Simulation summary

1. HfZrO4 [Pc, no. 7], interstitial H paired with the O self-interstitial (H_i–O_i), polar o-phase, Hf/Zr on alternating (001) planes, q = -3, defect point group C1: RPBE at r2SCAN's lattice d_min(H–Zr) at the defect (96-atom host supercell, 1 k-point) 1.920 angstrom, average O–Zr bond length (2 bonds of the defect O, 96-site supercell, single k-point) 2.075 angstrom